When a surface O atom (bonded to Si, and to Hf of the adsorbate; 0.2 Å below the adsorbate-free surface's top heavy atom; one of 3 alike) beside the adsorbed product of the step O-H* + (O)2Hf(NEtMe)2* → (O)3Hf(NEtMe)* + HNEtMe (earlier: Hf(NEtMe)4 binds at O-H and loses NEtMe as HNEtMe, then the grafted group loses NEtMe as HNEtMe to another O-H) on amorphous SiO₂ surface at a coverage of 4.1 OH per nm² (coverage 0.69 per nm²) is calculated with r2SCAN ΔSCF on r2SCAN+rVV10 geometries (remark: its lab check passed, but had no case like this; one small patch, and a learned potential made the glass; the surface is metastable, as it has a lower form; the product may have lower forms), the O 1s core ionization energy (relative to the vacuum level of the surface with no adsorbate, calibrated using one experimental peak) is 536.95 eV, the ΔEB(O 1s) relative to the substrate line is -1.26 eV, the initial-state contribution to the O 1s core-level shift relative to the substrate peak is -0.77 eV and the relaxation contribution to the O 1s chemical shift with respect to the substrate peak is -0.49 eV.